Within ωB97M-V//ωB97X-D3(BJ), gaseous Co(Me-amd)(NH2NH) (Me-amd: N,N'-dimethylacetamidinate) (remark: a ground state's spin is unsure) is found to have an energy of the doublet relative to the quartet of 1.7 kJ mol⁻¹.

gaseous Ir(NH2)F5 was studied in PW6B95-D3(BJ)//ωB97X-D3(BJ) (remark: the doublet is spin-contaminated, so the true gap may be twice this; strong spin-orbit coupling is left out), where its energy of the doublet relative to the quartet equals 12.1 kJ mol⁻¹.